compound  system  theory  remark  enthalpy change of the reaction at 298 K [kJ mol⁻¹]
the gas-phase silylation Ru(CH2CHCH2)2(cod) + Si2H6 → Ru(CH2CHCH2)(SiH3)(cod) + SiH3CH2CHCH2  cod: 1,5-cyclooctadiene  PW6B95-D3(BJ)//ωB97X-D3(BJ)  not checked against measurements  21.3
MoCl5 + CH3C(O)OH → Mo(CH3C(O)O)Cl4 + HCl (protonolysis, gas phase)  -  PBE0-D3(BJ)//ωB97X-D3(BJ) (ωB97X-V for some structures)  the same calculation in ωB97M-V missed its lab check on transition metals' reaction enthalpies  -17.8